DFT results

rev-vdW-DF2 gives ordered Ta0.5Nb0.5WS4 (Pmm2) (remark: doubtful) a density of states within about 0.4 eV of the Fermi level of 0.415 states/eV per atom.
r²SCAN predicts that a neutral Mo-on-W antisite in WMo3N4 (P-6m2) (32-atom cell) has a density of states within about 0.4 eV of the Fermi level of 0.399 states/eV per atom.
WC gives the V_Ta⁰ defect in MoWTaN3 (Pmn21) (calculated in a cell of 24 atoms) a density of states within about 0.4 eV of the Fermi level of 0.339 states/eV per atom.
GGA-PBE gives the V_La⁰ defect in Ni2LaB2C (I4/mmm) (calculated in a cell of 30 atoms) a density of states within about 0.4 eV of the Fermi level of 0.318 states/eV per atom.
GGA-PBEsol gives Pt3SiGe (Cmcm) a density of states within about 0.4 eV of the Fermi level of 0.365 states/eV per atom and an energy of mixing from Pt3Ge2 and Pt3Si2 in the Cmcm structure of -11.43 meV/atom.
GGA-PBEsol gives a neutral Ge vacancy (site 4 of 7) in PbGe7 (P3m1) (32-atom cell) a density of states within about 0.4 eV of the Fermi level of 0.244 states/eV per atom.
GGA-PBEsol gives the Pd_i⁰ defect in Pd (Fm-3m) (calculated in a cell of 27 atoms) (remark: doubtful) a density of states within about 0.4 eV of the Fermi level of 1.484 states/eV per atom.
rSCAN predicts that CuZnPd2Ir4B4 (P1) has a density of states within about 0.4 eV of the Fermi level of 0.305 states/eV per atom.
r²SCAN+D3(BJ)-ATM+SOC gives Ir7Sc4Si6 (Im-3m) a density of states within about 0.4 eV of the Fermi level of 0.424 states/eV per atom.
GGA-PBEsol gives the Ni_W defect in alpha-W (sublattice concentration 1/32) a density of states within about 0.4 eV of the Fermi level of 0.542 states/eV per atom.
LDA gives ordered Rb0.5K0.5WO3 (Fm-3m) a density of states within about 0.4 eV of the Fermi level of 0.195 states/eV per atom.
GGA-PBE predicts that the V_Ti⁰ defect in A15 HgTi3 (Pm-3n) (calculated in a cell of 32 atoms) has a density of states within about 0.4 eV of the Fermi level of 1.257 states/eV per atom.